[PBEsol] CdS (P6₃/mmc), (101̄0) face, 13.2-Å-thick slab: electron affinity (EA) = 5.1 eV [experiment: CdS (P63mc): electron affinity 4.5 eV (n-type)]
[PBE+D4] BaCd₂P₂ (P3̄m1), (101̄1) face, 6.9-Å-thick slab: electron affinity (EA) = 2.5 eV
[PBE] PtSSe, 2D form (remark: doubtful): electron affinity (EA) = 4.8 eV
[HSE06] SnGe₂S₃ (P3m1), (112̄0) face, 7.7-Å-thick slab: electron affinity (EA) = 3.7 eV
[PBEsol] SiSn (F-43m), (110) surface, 10.6 Å film, hydrogen-capped: electron affinity (EA) = 3.5 eV
[PBE] ordered Hg₀.₅Zn₀.₅O (P3m1), (112̄0) face, 5.1-Å-thick slab: electron affinity (EA) = 4.6 eV
[LDA] δ-GaSe (P63mc), sheet, 4 layers (remark: doubtful): electron affinity (EA) = 4.5 eV [experiment: GaSe (phase not stated): electron affinity 3.35 eV]
[HSE06@PBE] ordered InSe₀.₇₅S₀.₂₅ (Pm), 2D form, 2 layers thick (remark: doubtful): electron affinity (EA) = 4.3 eV
[PBE] MgCd4Te5 (Imm2), (100) surface, 9.3 Å film: electron affinity (EA) = 3.8 eV
[PBE+D3(BJ)] ordered Ge₀.₅Si₀.₅O₂ (Pmn2₁), (100) face, 8.3-Å-thick slab: electron affinity (EA) = 5.5 eV
[PBEsol] WSSe, neutral Se vacancy (site 3 of 3) in a sheet, 27-atom cell (remark: doubtful): electron affinity (EA) = 4.4 eV
[r2SCAN] LiOH, 2D form: electron affinity (EA) = 0.7 eV
[PBEsol] HfSnO₄ (P2₁/c), (010) face, 4.8-Å-thick slab: electron affinity (EA) = 5.4 eV
[r2SCAN] Sn₂PtS₃Se₃ (Cm), 2D form, 1-layer slab (remark: doubtful): electron affinity (EA) = 4.8 eV
[HSE06@PBE] AlCl₃ (C2/m), 2D form, 2 layers thick: electron affinity (EA) = 1.9 eV
[PBE] ordered GaP₀.₅As₀.₅ (P3m1), (112̄0) face, 3.9-Å-thick slab: electron affinity (EA) = 3.8 eV
[MS2] MgO (F-43m), (110) surface, 6.5 Å film: electron affinity (EA) = 2.5 eV [experiment: MgO (Fm-3m): electron affinity 1 eV]
[PBEsol] anatase TiO₂, (110) face, 8.0-Å-thick slab: electron affinity (EA) = 4.4 eV [experiment: TiO2 (anatase, I41/amd): electron affinity 4.2 eV]
[HSE06@PBE] HfO₂, (100)-cut slab, around 9 angstroms thick, outermost hafnium swapped out for tin: electron affinity (EA) = 4.8 eV
[LDA] Sn2SSe (Pmn21), (100) surface, 8.2 Å film: electron affinity (EA) = 4.4 eV
[PBE+D3(BJ)] 2H-SiC (P6₃mc), (112̄0) face, H-capped slab of thickness 7.7 Å: electron affinity (EA) = 2.0 eV
[LDA] Sb₃In₂GaSe₆Te₃, 2D form (remark: doubtful): electron affinity (EA) = 4.4 eV
[PBEsol] Sr4BiSb (I4mm), (100) surface, 5.0 Å film: electron affinity (EA) = 2.2 eV
[PBE] NaBiSeTe (R3m), (112̄0) face, 8.7-Å-thick slab: electron affinity (EA) = 3.5 eV